DFT results

MACE-MPA-0 (machine-learned potential) run on VNiSb [F-43m], at 2.5 GPa finished: lowest q = 0 optical phonon frequency ν_opt (minus sign if imaginary) = 151.5 1/cm
PET-OMat-S (machine-learned potential) run on Ba1 Ga2 Sb1 [P4mm, tetragonal] finished: elastic tensor component C44 = 17.82 GPa, ν_H = 0.278, polycrystalline longitudinal elastic wave velocity v_l = 3.132 km s⁻¹, transverse wave speed c_T in a polycrystalline solid = 1.737 km s⁻¹, Debye temperature from elastic wave velocities = 183.4 K